Computed values

α-Al$_2$O$_3$(0001) fluorinated with 15.3 bridging F per nm², recoil ejection of F from the surface, kick 50° from the outward normal at a random open azimuth to the F atom, which has 2 F-Al bonds to the surface and is outermost, 1.37 nm² cell at 0 K, one trajectory after a recoil of 13.18 eV by r2SCAN molecular dynamics -> F rise (t = 7.28 fs) 0.52 angstrom, F rise (t = 15.13 fs) 1.02 angstrom, F rise (t = 23.52 fs) 1.55 angstrom, F rise (t = 31.73 fs) 2.02 angstrom, F rise (t = 42.78 fs) 2.56 angstrom, F rise (t = 53.5 fs) 3.01 angstrom
clean Al(110) surface after addition of 8.9 F/nm², recoil ejection of F from the surface, kick along the outward normal to the F atom, which has 1 F-Al bond to the surface and is outermost, 0.90 nm² cell at 0 K, one trajectory after a recoil of 8.492 eV by r2SCAN molecular dynamics -> F rise (t = 6.02 fs) 0.54 angstrom, F rise (t = 13.06 fs) 1.06 angstrom, F rise (t = 20.13 fs) 1.50 angstrom, F rise (t = 30.59 fs) 2.01 angstrom, F rise (t = 43.24 fs) 2.52 angstrom, F rise (t = 57.59 fs) 3.01 angstrom